compound	case	method	remark	IR intensity per cell from the dynamic dipole normal to the surface [km/mol]
α-cristobalite SiO2(101) with 4.9 single silanols per nm²	band of the Si-O stretch of OH bonded to Si (mixed with the motion of the slab's own bonds; bend of OH bonded to Si; the higher in wavenumber of 2 such; 2 modes per cell) at the reacting site after the step O-H* + SiMe3(NEt2) → O-SiMe2(NEt2)* + CH4, 1.6 nm² cell	rev-vdW-DF2	not checked against measurements; the product may have lower forms	84